Computed values

formula	system	functional	remark	electron affinity [eV]
ZrMo2O8	nanosheet	HSE06@PBE	-	4.9
AgBP2S6	nanosheet	GGA-PBE	-	4.5
H2CdO2	nanosheet, biaxial in-plane strain ε = -1%	GGA-PBEsol	-	2.1
ordered Hg0.5Zn0.5Br2	nanosheet, with the lattice vectors of HgZnCl4	GGA-PBE	-	4.5
ordered W0.5Mo0.5Se2	nanosheet, biaxial in-plane strain ε = +3%	r²SCAN	-	4.3
Bi5SbSeTe8	nanosheet	revPBE+D3(BJ)	-	4.5
InSe	nanosheet	HSE	-	4.3
CaCl2	nanosheet	revPBE+D3(BJ)	-	2.3
GeSSe	nanosheet, biaxial in-plane strain ε = -1.5%	HSE	doubtful	5.6
WMoS4	sheet	HSE	doubtful: the k-points may have missed a band edge, or a crossing of bands	5.8
MoSe2	sheet, on the lattice of NbSe2	GGA-PBE	-	4.4
WMoS2Se2	nanosheet, biaxial in-plane strain ε = +0.8%	GGA-PBEsol	doubtful	3.9
GaTe	nanosheet, with the lattice vectors of GaSe	r2SCAN+rVV10	-	3.6
TlGaTe2	sheet	PBE+D3	doubtful	4.7
WSe2	nanosheet	SCAN	-	3.6
CdPb5O6	nanosheet	GGA-PBE	doubtful	2.3
InS	nanosheet	PBE+D3(BJ)	-	4.7
BiSbSeTe2	nanosheet	PBE0@PBE	-	4.1
ordered In0.5Ga0.5Te	nanosheet	HSE	-	3.8
SnS2	sheet	PW91	-	5.3
GaS	sheet, on the lattice of GaSe	HSE03	-	4.4
CdSMoO6	nanosheet	DFT-LDA	-	6.2
ZnSnBr6	sheet, +2% biaxial strain in its plane	GGA-PBEsol	-	5.1
SnBiInTe4	nanosheet, biaxial in-plane strain ε = +1.5%	HSE06@PBE	doubtful	4.5
P2SeS2	nanosheet	GGA-PBEsol	-	3.8
PbPtSe4	sheet, on the lattice of SnPtSe4	GGA-PBE	-	5.2
SnBr2	nanosheet	GGA-PBE	-	4.2
WTiMoS6	sheet, +1% uniaxial strain in its plane, at right angles to a shortest lattice vector	optB86b-vdW	-	6.0
FeOCl	nanosheet	PBE+U	not the ground state; doubtful	5.7
SnNBr	nanosheet	r²SCAN	-	4.9
MnI2	sheet, on the lattice of CrI2	HSE	-	3.2
MoO3	nanosheet	GGA-PBE	-	6.8